Simulation summary

hcp zinc | PBE | (ρλ)_c: 8.229 10⁻¹⁶ Ω m²
HfRuPdSi2 in I-4m2 | r2SCAN (remark: doubtful: it includes the strain energy of another functional's geometry) | formation energy per atom: -0.72 eV/atom
cubic cadmium telluride, at 4 GPa | PBE0 | calculated band gap Eg: 2.41 eV [observed: CdTe (cubic, F-43m) at ambient pressure: band gap = 1.45 eV]
K4H3F in Pm-3m | PBEsol | electron effective mass m*: 0.50 m_0
ZrTi2HfN4 in P4mm | r2SCAN (remark: without LO-TO splitting) | maximum zone-center phonon frequency (no LO-TO splitting): 632 cm⁻¹
ordered LaSb0.5P0.5 in P4/mmm | PBEsol | compression modulus: 65 GPa
TiTaNb2 in P4mm | PBEsol | atomic volume: 17.2 Å^3/atom
ordered Sc0.5Al0.5N in P4/mmm, -1.5% uniaxial strain along [110], other dimensions held | CHGNet 0.3.0 (machine-learned potential) | E_strained − E_unstrained: 2.131 meV atom⁻¹ | stress along the uniaxial loading direction (positive for tension): -4.635 GPa